## potassium strontium fluoride (KSrF₃) (Pnma)
DFT (r2SCAN) results
number of electrons in occupied 3p states per K atom: 6.0
K 3p-band center vs. VBM (occupied states): -9.47 eV
number of electrons in occupied 2p states per F atom: 5.8
F 2p-band center vs. VBM (occupied states): -0.43 eV

## Ir₂GeSb (Pmc2₁)
DFT (r2SCAN) results
number of electrons in occupied 5d states per Ir atom: 8.2
EF-referenced center of mass of the occupied Ir 5d partial DOS: -3.07 eV
number of electrons in occupied 4s states per Ge atom: 1.5
EF-referenced center of mass of the occupied Ge 4s partial DOS: -9.30 eV
number of electrons in occupied 4p states per Ge atom: 2.7
EF-referenced center of mass of the occupied Ge 4p partial DOS: -4.25 eV

## intermetallic Hf₃Ni₂AuZn₃ (P6̄2m)
DFT (r2SCAN) results
remark: metallic, and in good metals electrons carry most of the heat
Pugh's ratio B/G: 2.33
longitudinal wave speed cL: 4.44 km s⁻¹
vt: 2.32 km s⁻¹
vm: 2.60 km s⁻¹
Debye temperature: 307 K
minimal lattice thermal conductivity (k_min): 0.80 W m⁻¹ K⁻¹

## Ru(CO)₆(BF₄)₂ (I4/m)
r2SCAN+rVV10 results
C16: -0.6 GPa

## intermetallic La₄MgGa₂ (R3̄m)
DFT (r2SCAN) results
number of electrons in occupied 4p states per Ga atom: 2.3
EF-referenced center of mass of the occupied Ga 4p partial DOS: -1.32 eV

## CoRuSb4 (P2/m)
DFT (r2SCAN) results
V/N: 20.8 Å^3/atom

## gadolinium aluminum vanadium sulfide (Gd₃AlVS₇) (P6₃), 155Gd Mössbauer spectrum
DFT (r2SCAN) results
Gd Mössbauer isomer shift with respect to a source in SmPd₃: 0.59 mm/s
gadolinium nuclear quadrupole coupling e²Qq: -5.31 mm/s
gadolinium electric field gradient (Vzz): -12.1 ×10²¹ V/m²

## rubidium chromium tin chloride (RbCrSnCl₆) (P312)
r2SCAN+U+rVV10 results
density of states effective mass for electrons: 11 m0
conduction-band effective DOS at room temperature: 8.8e+20 cm^-3
energy difference from the first conduction band to the next with the same spin: 0.01 eV
hole effective mass mh*: 42 m0
hole density-of-states effective mass: 16 m0
valence band effective density of states Nv at room temperature: 1.6e+21 cm^-3